Computed values

polar o-phase (Pca21) HfO$_2$ (001) film with 3 layers of metal ions and vacuum on both sides, 1 O²⁻ relocated to the positive face from the negative face for every 52 Å², 1 by 2 surface cell, polar direction parallel to c / r²SCAN+rVV10 (remark: not checked against measurements) / E(parent bulk) − E(monoclinic P21/c bulk) 44.8 meV per cation
freestanding ZrO$_2$ membrane with (111) faces and 8 cation layers, derived from the cubic Fm-3m polymorph, unpassivated, symmetry enforced / PBEsol on r²SCAN+rVV10 geometries (remark: not checked against measurements) / E(parent bulk) − E(monoclinic P21/c bulk) 143.3 meV per cation
polar o-phase (Pca21) Hf$_{0.5}$Zr$_{0.5}$O$_2$ (111) film with 2 layers of metal ions and vacuum on both sides, polar direction c, Hf/Zr/Hf/Zr plane sequence, 1×2 slab cell, O²⁻ addition (positive face) and removal (negative face), 1 of each per 91 Å² cell / LDA on r²SCAN+rVV10 geometries (remark: not checked against measurements) / E(parent bulk) − E(monoclinic P21/c bulk) 43.3 meV per cation